First-principles data

Q: What does r2SCAN meta-GGA give for the (11$\bar{2}$0) surface of C40 tantalum disilicide in P6$_{4}$22 (3.2 Å film)?
A: The electron work function is 4.48 eV.
Experiment gives TaSi2 (P6222) a work function of 4.71 eV (298 K).

Q: What does DFT (PBEsol) give for the (010) surface of CaNi2P4 in Fddd (6.9 Å film)?
A: The electron work function is 3.98 eV.

Q: What does BLYP give for a (010) film of Nb3MoRu2 (about 13 Å thick ({110} on the underlying cubic axes))?
A: The electron work function is 3.74 eV.

Q: What does DFT (PBEsol) give for the (110) surface of orthorhombic platinum silicide in Pnma (9.1 Å film)?
A: The electron work function is 4.85 eV.
In the lab, PtSi (Pnma) shows a work function of 4.97 eV.

Q: What does AM05 give for the (010) surface of LaPdCuSn2 in P21/m (11.1 Å film)?
A: The electron work function is 3.69 eV.

Task: estimate the r2SCAN meta-GGA result for the (010) surface of AgCuNiSn in Ama2 (8.9 Å film).
Answer: electron work function 4.41 eV

Task: estimate the HSE06 hybrid DFT result for a (100) film of La2Ru2Ga2C (about 13 Å thick (on the ordered crystal's own axes), with In for the outermost Ga).
Answer: electron work function 3.67 eV

Task: estimate the r2SCAN+SOC result for the (010) surface of Zr$_{2}$Ti$_{3}$N$_{5}$ in Immm (8.8 Å film).
Answer: electron work function 2.38 eV